Calculated properties

Ag7Cu2 [P-1], (100) facet, 4.8 Å thick film
functional: DFT-PBEsol
mean nearest-neighbor separation: 2.626 angstrom
z_max − z_min of the slab's atomic positions: 4.004 angstrom
minimum atomic pair distance r_min: 2.497 angstrom